{"formula": "BN", "sg": "F-43m", "case": "Cr on B's site, net spin 3 μB at charge 0 and 4 μB at charge -1", "xc": "r2SCAN meta-GGA", "remark": "such values missed their lab check", "emission linewidth at 0 K for hole capture by the -1 charge state [eV]": 0.51}
{"formula": "Si(100)-(2×1), with one OH and one H on each dimer, and every OH on the same side of the row", "case": "reaction O-H* + O-AlMe(OiPr)* → (O)2Al(OiPr)* + CH4 (later ligand exchange; following O-H* + AlMe2(OiPr) → O-AlMe(OiPr)* + CH4; the grafted Al is bonded to one O and one OH of the surface), 1.18 nm² cell", "xc": "transition-state theory on HSE06-D3(BJ)//r2SCAN+rVV10 with a ωB97M-V cluster correction", "remark": "r2SCAN+rVV10 missed its lab check on barriers", "log₁₀ k at 100 °C (barrier crossing, k in s⁻¹)": 0.9, "log₁₀ k at 200 °C (barrier crossing, k in s⁻¹)": 3.4, "log₁₀ k at 300 °C (barrier crossing, k in s⁻¹)": 5.0, "log₁₀ k at 400 °C (barrier crossing, k in s⁻¹)": 6.2}
{"formula": "CH2CHCH2-covered Ir(100)", "case": "A = 1.19 nm²", "xc": "rev-vdW-DF2", "adsorbate formation energy averaged over the layer, 0.8 nm⁻², with chemical potentials set by CH4(g) and H2(g) [eV]": 1.23, "adsorbate formation energy averaged over the layer, 1.7 nm⁻², with chemical potentials set by CH4(g) and H2(g) [eV]": 1.24, "adsorbate formation energy averaged over the layer, 2.5 nm⁻², with chemical potentials set by CH4(g) and H2(g) [eV]": 1.25, "adsorbate formation energy averaged over the layer, 3.4 nm⁻², with chemical potentials set by CH4(g) and H2(g) [eV]": 1.25, "adsorbate formation energy averaged over the layer, 4.2 nm⁻², with chemical potentials set by CH4(g) and H2(g) [eV]": 1.49, "adsorbate formation energy averaged over the layer, 5.0 nm⁻², with chemical potentials set by CH4(g) and H2(g) [eV]": 1.84}
{"formula": "(101) surface of α-cristobalite SiO2 with 4.9 Q³ silanols/nm²", "case": "band of the Si-O stretch of OH bonded to Si (mixed with the bend of OH bonded to Si; motion of the slab's own bonds; the lower in wavenumber of 2 such; one mode per cell) at the reacting site before the step Zr-O-H* + HfCl4 → Zr-O-HfCl3* + HCl (earlier: ZrCl4 binds at O-H and loses Cl as HCl, then H2O replaces the grafted group's Cl with OH, releasing HCl (three times)), simulation cell of 1.6 nm²", "xc": "rev-vdW-DF2", "remark": "such values missed their lab check in r2SCAN+rVV10", "harmonic normal-mode frequency [cm⁻¹]": 868}
{"formula": "carbon on the oxygen site with added hydrogen near the interface of a-HfO2 on a-In3GaZn2O8", "case": "2.5 Å into the a-In3GaZn2O8 from interface 1", "xc": "r2SCAN meta-GGA", "remark": "one site in one model; includes a wider rearrangement of the stack; its depth differs with its charge; the passivant doesn't stay bonded at the defect; not checked against measurements", "energy to release H to an interstitial site 6.3 Å into amorphous In3GaZn2O8, Fermi level at the VBM of amorphous In3GaZn2O8 [eV]": -0.68, "H dissociation energy to interstitial H 6.3 Å into a-In3GaZn2O8, EF at mid-gap of a-In3GaZn2O8 [eV]": -0.68, "H binding energy relative to interstitial H 6.3 Å into a-In3GaZn2O8, positive if bound, EF at the CBM of a-In3GaZn2O8 [eV]": -0.68}
{"formula": "cleavage of the SiH(OH)-Si back bond (the Si-Si bond) by aqueous HF2⁻ and NH4⁺ on an edge of a ten-atom Si cluster capped with H, representing a Si(100) face", "case": "associative route in 1 M pre-associated etchant with 3 extra explicit solvent waters", "xc": "LC-ωPBE-D3(BJ)/SMD//B3LYP-D4", "remark": "this method missed its lab check", "G(product complex) − G(separated reactants) at 25 °C [kJ/mol]": -45.8}
{"formula": "Ti2CN", "sg": "I4_1/amd", "case": "additional atom of gold, ordered alloy, replacing one C, which is displaced (kick-out)", "xc": "r2SCAN meta-GGA", "partial charge on gold from Bader analysis [e]": -0.87, "atomic magnetic moment of gold [μ_B]": 0, "V_rel [Å3]": 27.1, "closest Au-C contact [Å]": 2.31, "closest Au-Ti contact [Å]": 2.40, "closest Au-N contact [Å]": 2.99}
{"formula": "wurtzite Al0.75Sc0.25N co-doped with 2.08% C and 2.08% O on the anion sublattice", "case": "zero pressure, single Al36Sc12CN46O SQS realization, uniform (no nucleation or domain walls) switching through the layered hexagonal structure", "xc": "DFT (PBEsol)", "remark": "the same calculation in r2SCAN+rVV10 missed its lab check; real films switch at far lower fields", "intrinsic coercive field for forward switching, from the steepest slope of the energy path [MV/cm]": 12.4, "intrinsic Ec from the steepest slope of the path (backward) [MV/cm]": 12.1}
{"formula": "cerium-doped HfO2 in the polar Pca2_1 phase, Ce on 12.5% of cation sites", "case": "film orientation (111), biaxial strain -2%, one Hf28Ce4O64 SQS, switching path: uniform, via tetragonal", "xc": "r2SCAN+rVV10", "remark": "this method missed its lab check; the tetragonal structure is distorted; real films switch at far lower fields", "intrinsic coercive field for forward switching, from the steepest slope of the energy path [MV/cm]": 17.1, "intrinsic Ec from the steepest slope of the path (backward) [MV/cm]": 13.0}
{"formula": "CH3CH2O/Ru(0001) precovered with p-cymene at a density of 0.6 nm⁻²", "case": "1.59 nm² cell, cymene: p-cymene", "xc": "optB88-vdW//rev-vdW-DF2", "remark": "the same calculation in rev-vdW-DF2 missed its lab check on clean surfaces; the clean surface's cell may differ in width", "ΔE_ads relative to the clean surface (positive = weaker adsorption) [eV]": 0.07}
{"formula": "amorphous InGaZnO4", "case": "reaction In-O + H2S → In-SH + H-O of one molecule with one In-O bond, at one 2.09 Å bond picked for a low transition state, with the attacked In bonded to 5 O, and the leaving O to 1 Zn and 2 In at angles of 93° and 132° to the bond", "xc": "r2SCAN+rVV10", "remark": "not checked against measurements; a learned potential made the glass; other bonds change too; the search is unsure in glasses with a metal; includes a lasting rearrangement of the glass", "energy of the molecular precursor state relative to the gas-phase molecule plus the empty glass [eV]": 1.06}
{"formula": "Mn substituting for Ni at the coincidence interface of NiAl(110) with N-terminated wurtzite AlN(000-1)", "case": "one solute atom per 0.93 nm², matched at 8:11 surface cells, rotated by 12.4°, AlN strained by 3.7% and -2.7%", "xc": "r2SCAN meta-GGA", "remark": "this method missed its lab check; an idealized interface, with no sites tried inside the AlN; the conductor would break within itself first", "ΔW_sep per solute atom (Rice-Wang), solute on the NiAl fracture surface, negative for embrittlement [eV]": -0.36, "ΔW_sep/A, solute on the NiAl fracture surface [J/m²]": -0.06}
{"formula": "diffusion of the pair of substitutional Zn and a vacancy on Al sites along the Σ5 (310)[001] symmetric tilt grain boundary in L12 Al3Sc", "xc": "r2SCAN meta-GGA", "remark": "not checked against measurements", "diffusion barrier along [001] [eV]": 1.16, "diffusion barrier along [1-30] [eV]": 2.25, "minimum migration barrier over directions, relative to the bulk value [eV]": 0.09, "migration barrier in the easiest direction minus the bulk's, plus the segregation energy [eV]": -1.29}
{"formula": "nickel disilicide", "sg": "Fm-3m", "case": "Cd diffusion by exchange with a vacancy, on the Si sublattice, in a pair with one Si vacancy", "xc": "PBEsol on r2SCAN geometries", "remark": "not checked against measurements; an upper bound; activation energies built on it missed their lab check", "migration barrier in all three dimensions [eV]": 1.12, "energy of the highest solute–vacancy exchange transition state above the lowest-energy solute–vacancy pair [eV]": 0.48}
{"formula": "hafnon (hafnium silicate)", "case": "F_O–P_Si complex, charge +1, spin 1/2, about Cs symmetry, nucleus: F with 2 Hf at 2.08 to 2.22 Å and 1 O at 2.38 Å, part of the defect, 2.62 Å from the atom with the most spin", "xc": "HSE06 hybrid DFT", "remark": "this charge is never the stable one; in a test radical the isotropic part was over 25% off the all-electron value", "¹⁹F principal hyperfine coupling constant (smallest in magnitude) [MHz]": -1.79, "¹⁹F hyperfine A-tensor eigenvalue with the second-largest absolute value [MHz]": -1.94, "largest-magnitude principal value of the ¹⁹F hyperfine tensor [MHz]": 4.44, "core contribution to the ¹⁹F Fermi-contact hyperfine coupling [MHz]": -0.11}
{"formula": "amorphous In2O3", "case": "18 O atoms (those within 4 Å of the defect) at an O vacancy with one H 2.5 Å away (charge -1; as H on metal; the missing O was bonded to 3 In; the metals nearest to the vacant site are In at 1.7 Å, In at 2.0 Å, In at 2.5 Å, In at 3.3 Å and In at 4.0 Å)", "xc": "r2SCAN meta-GGA", "remark": "not checked against measurements; a learned potential made the glass; it may ionize in a larger cell; metals trap two of the electrons, and in HSE06 such forms are almost never as stable as charge +1; without the cell's charged background, about 0.2 eV higher per unit of positive charge", "mean initial-state O 1s core-level shift (CLS) in binding energy vs. the same atoms without the defect [eV]": 0.00}
{"formula": "4H-SiC", "sg": "P63mc", "case": "F on C's site next to Si on C's site, in its lowest form at each charge", "xc": "HSE06 hybrid DFT", "remark": "not checked against measurements", "defect level E(+3/+1) − Ev, hydrostatic strain with ΔV/V₀ = -1.5% [eV]": 0.464, "defect level E(+3/+1) − Ev, hydrostatic strain with ΔV/V₀ = +1.5% [eV]": 0.514, "thermodynamic transition level ε(+3/+1) relative to the valence band maximum under -2% biaxial strain in the (001) plane [eV]": 0.299, "thermodynamic transition level ε(+3/+1) relative to the valence band maximum under +2% biaxial strain in the (001) plane [eV]": 0.485, "(+3/+1) charge transition level above the VBM at -1% strain under uniaxial stress along [100], most favorable defect orientation [eV]": 0.350, "(+3/+1) charge transition level above the VBM at +1% strain under uniaxial stress along [100], most favorable defect orientation [eV]": 0.448}
{"formula": "reconstructed bare monoclinic HfO2(001) with O then replaced by 2 Cl at 2.8 per nm²", "case": "recoil ejection of HfCl2 from the surface, outward kick normal to the surface on all of HfCl2 including shared ligands, 3 Hf-O and 2 Cl-Hf bonds to the surface, Hf 2.27 Å below the highest atom, A = 1.06 nm², T = 0 K", "xc": "r2SCAN molecular dynamics", "remark": "not checked against measurements; may be off, as the trajectory didn't conserve energy well", "estimated final outward KE of escaped HfCl2O following a recoil of 11.56 eV [eV]": 0.33}
{"formula": "gallium oxide", "sg": "R-3c", "case": "corundum phase, relaxed shear deformation on the (0001) plane in the [2-1-10] direction", "xc": "RPBE", "true shear stress at a shear strain of 14% [GPa]": 5.97, "true shear stress at a shear strain of 14.4% [GPa]": 5.45, "true shear stress at a shear strain of 14.9% [GPa]": 0.51, "true shear stress at a shear strain of 15.8% [GPa]": -0.70, "true shear stress at a shear strain of 17.5% [GPa]": -1.63}
{"formula": "hafnium nitride", "sg": "Fm-3m", "case": "Ga diffusion by exchange with a vacancy, on the Hf sublattice, in a pair with one Hf vacancy", "xc": "RPBE on r2SCAN geometries", "remark": "the same calculation in r2SCAN missed its lab check", "extrinsic diffusion activation energy (fixed vacancy concentration) [eV]": 2.85}
{"formula": "clean (101) face of TiO2 in the anatase structure", "case": "Si atom (bonded to H and 3 C) of intact adsorbed SiHMe3, coverage = 0.86/nm2", "xc": "PBEsol ΔSCF on r2SCAN+rVV10 geometries", "remark": "its lab check passed, but had no case like this", "EB(Si 2p3/2) (adsorbate-free surface E_vac = 0, calibrated to one experimental line) [eV]": 105.78}
{"formula": "pristine (110) face of NiAl", "case": "ordered monolayer of the carboxylic acid C5H10O2 (R-COOH → RCOO* + ½ H2, R = butyl)", "xc": "optB88-vdW on rev-vdW-DF2 geometries", "remark": "not checked against measurements; a small difference, which magnifies errors", "ΔE per added molecule (3.46 → 4.33 molecules/nm², ΔE < 0 favorable) [eV]": -2.2}
{"formula": "monolayer of HfS2 sliding over an identically oriented ZrS2 monolayer from the AbC AbC to the AbC BcA arrangement", "case": "stacking sequence read from the bottom up, capital letters denote anions, lattice-matched by strain", "xc": "optB86b-vdW", "remark": "not checked against measurements; this method probably binds layers somewhat too strongly", "binding energy between the layers in AbC AbC stacking [meV Å⁻²]": 22.05, "interlayer slip barrier from AbC AbC stacking [meV per unit cell]": 29.39, "energy barrier per unit area for interlayer sliding away from AbC AbC stacking [meV Å⁻²]": 2.572, "sliding barrier out of AbC BcA stacking [meV per unit cell]": 2.80}
{"formula": "amorphous oxide of In and Zn in the atomic ratio 1:1", "case": "O atom (bonded to 1 In and 3 Zn; 2.70 Å from the defect) at an O vacancy holding one H (charge +1; as H on metal; the missing O was bonded to 1 In and 3 Zn; nearest metals Zn at 2.0 Å, In at 2.2 Å, Zn at 2.3 Å, In at 3.0 Å and Zn at 3.1 Å)", "xc": "LAK on r2SCAN geometries", "remark": "such values missed their lab check; a learned potential made the glass; includes a lasting rearrangement of the glass; the sign means little, as η is near 1", "nuclear quadrupole coupling constant C_Q of ¹⁷O [MHz]": -2.48}
{"formula": "the reaction Rh(cod)(Cp)* + H* → Rh(cod)* + CpH* on Rh(100)", "case": "cod: 1,5-cyclooctadiene", "xc": "rev-vdW-DF2", "remark": "this method missed its lab check; the path may rise further; only an estimate, as no saddle converged", "activation energy Ea (reference: reactants adsorbed separately) [eV]": 0.17}
{"formula": "gaseous SiCl2(NH2)2", "case": "name: diaminodichlorosilane", "xc": "binary-encounter-Bethe (BEB) theory on Hartree-Fock orbitals with an ωB97M-V threshold", "remark": "this method missed its lab check", "peak total electron-impact ionisation cross-section [Å²]": 13.5}
{"formula": "reaction Al(dmap)(CH3)2* → Al(CH3)2* + dmap* on Al-terminated Ni2Al3(10-11)", "case": "dmap: 1-dimethylamino-2-propoxide", "xc": "rev-vdW-DF2", "remark": "this method puts whole depositions too far uphill", "reaction energy with each species adsorbed separately [eV]": -0.32}
{"formula": "reaction Ni(iPr-dad)2(g) + 12 NH3(g) → Ni(s) + 16 HCN(g) + 26 H2(g)", "case": "iPr-dad: 1,4-diisopropyl-1,4-diazabutadiene", "xc": "optB88-vdW//rev-vdW-DF2", "remark": "this method missed its lab check, putting depositions too far uphill", "electronic energy of reaction [eV]": 34.14, "Gibbs free energy of reaction at 200 °C and 1 bar partial pressure of each gas [eV]": 8.80, "Gibbs free energy of reaction at 300 °C and 1 bar partial pressure of each gas [eV]": 4.83, "Gibbs free energy of reaction at 400 °C and 1 bar partial pressure of each gas [eV]": 0.79}
{"formula": "F adatom on freestanding monolayer 2H-MoS2 under 4% biaxial tensile strain", "xc": "HSE06 hybrid DFT", "remark": "a carrier spreads over the cell; such sites, shapes and spins missed their lab check", "net spin magnetic moment (q = 0) [μ_B]": 1, "d(F–S) to the nearest neighbour at q = 0 [Å]": 1.59, "Δz of F above the outermost atomic plane (q = 0) [Å]": 1.35, "q_Bader(F), charge state 0 [e]": -0.68}
{"formula": "amorphous Ga-Zn oxide (Ga:Zn = 1:1)", "case": "Zn atom (bonded to 5 O at 1.94 to 2.16 Å), defect-free, quenched sample 8", "xc": "LAK on r2SCAN geometries", "remark": "such values missed their lab check; a learned potential made the glass", "⁶⁷Zn quadrupolar coupling constant C_Q [MHz]": 19.9}
{"formula": "wurtzite GaN alloyed with Ca and Si at 16.7% and 16.7% of the cation sites, respectively", "case": "(0001) film, 0% biaxial strain, one Ga32Ca8Si8N48 SQS", "xc": "DFT-LDA", "remark": "not checked against measurements", "a-axis lattice constant [Å]": 3.207, "unit-cell parameter c [Å]": 5.162}
{"formula": "rs-Al0.75Sc0.25N doped with 8.33 cation% Si and 8.33 anion% C", "case": "cell and ions relaxed to zero stress, single Al32Sc12Si4C4N44 SQS cell", "xc": "r2SCAN+rVV10", "ECN of N": 5.5, "average first-shell bond length of N [Å]": 2.062, "ECN of C": 5.3, "average first-shell bond length of C [Å]": 2.034}